Computed values

[PBE+D3(BJ)] hexagonal NbWS2Te2 (P-6m2), neutral point defect S_Te, calculated in a cell of 24 atoms (remark: doubtful): density of states within about 0.4 eV of the Fermi level = 0.510 states/eV per atom
[DFT-PBE] monoclinic manganese cobalt bismuth antimonide (MnCoBi3Sb) (Pm): density of states within about 0.4 eV of the Fermi level = 0.637 states/eV per atom, spin polarisation near the Fermi level = -16.11 %, largest spin moment on one atom = 3.006 μB
[DFT-PBEsol] rhombohedral scandium bismuth aluminum oxide (ScBiAl2O6) (R3): elastic constant C33 = 244.1 GPa, elastic constant C44 = 89.50 GPa, Poisson's ratio (Hill average) = 0.261, longitudinal speed of sound in a polycrystal = 6.781 km/s, transverse speed of sound in a polycrystal = 3.858 km/s, elastic Debye temperature = 585.4 K
[DFT (LDA)] trigonal indium gallium aluminum nitride (InGaAlN3) (P3m1), neutral point defect Va_Ga (site 1 of 2), 36 atoms per supercell, pure elements as reference (remark: doubtful: it includes the strain energy of another functional's geometry): formation energy = 7.6 eV
[DFT-PBEsol] monoclinic Pb3CdS2Te2 (C2/m): volume = 28 Å³/atom
[HSE06@PBE] monoclinic ordered Ge0.75Si0.25 (C2/m), (1 0 0) surface plane, d_slab = 19.5 Å, hydrogen termination: calculated smallest direct gap = 1.254 eV
[hybrid DFT (HSE06)] MgTiO3 (magnesium metatitanate), 2D slab: calculated widest gap near the Fermi level = 5.090 eV, calculated gap between filled and empty levels = 5.090 eV
[DFT (LDA)] monoclinic MgV2O6 (magnesium metavanadate) (C2/m), neutral point defect Mg_V, calculated in a cell of 27 atoms: net spin moment of the cell = 1 μB, largest spin moment on one atom = 0.492 μB